Within r2SCAN meta-GGA, an O atom (bonded to 2 In, 1 Ga and 1 Zn; 3.19 Å from the defect) at interstitial H (charge +1; as a hydroxyl; nearest metals Zn at 2.3 Å, Ga at 2.4 Å, Zn at 2.4 Å, In at 2.6 Å and Zn at 2.7 Å) in a-InGaZnO4 obtained at a quenching rate of 3 K ps⁻¹ (remark: not checked against measurements; a learned potential made the glass; without the cell's charged background, about 0.2 eV higher per unit of positive charge; with the core hole its sign may differ) is found to have an initial-state O 1s binding-energy shift (relative to its element's mean in the defect-free film) of -0.13 eV and an initial-state O 1s binding-energy shift (relative to the same atom without the defect) of 0.39 eV.
Within rev-vdW-DF2//r2SCAN+rVV10, the ligand transfer F* + AlCl2(CH3) → Cl* + AlFCl(CH3), which hands Cl to a top Si atom (originally bonded to 3 O and 1 F) on α-cristobalite SiO2(101) at a surface fluorine density of 4.9 nm⁻² (1.63 nm² slab cell) (remark: r2SCAN+rVV10 missed its lab check on barriers; a higher saddle may lie on the way) is found to have an activation barrier (from the adsorbed state) of 0.82 eV, a transition-state energy (relative to the separated reactants) of 0.30 eV, a reverse barrier (from the adsorbed products) of 0.16 eV and an overall barrier (largest rise from any state to a later one, desorption included) of 0.82 eV.